HfZr<sub>4</sub>BN<sub>4</sub> in #8 / PET-MAD-S 1.6 (machine-learned potential) / v<sub>t</sub> (polycrystal): 4.339 km/s / Debye temperature derived from elastic moduli: 615.1 K
ZnHfN<sub>2</sub>(11-20) in #166, 8.3 Å film / DFT-HSE06 / ionization energy: 4.72 eV
Cr<sub>2</sub>MoVO<sub>6</sub> in #146, neutral missing Cr atom (site 1 of 2), 40-atom cell / DFT-PBEsol / electronic DOS in a window of about ±0.4 eV centered on the Fermi energy: 0.343 states/eV per atom / spin polarisation near the Fermi level: -66.97 % / net spin magnetic moment per cell: 4.001 μ_B / maximum atom-resolved spin moment: 2.171 μ_B
Pd<sub>5</sub>AgAu<sub>2</sub> in #65 / OFR2 (remark: doubtful: it includes the strain energy of another functional's geometry) / energy of mixing ΔE<sub>mix</sub> (reference states: Pd<sub>5</sub>Ag<sub>3</sub> and Pd<sub>5</sub>Au<sub>3</sub>, both in space group Cmmm): -11.10 meV atom⁻¹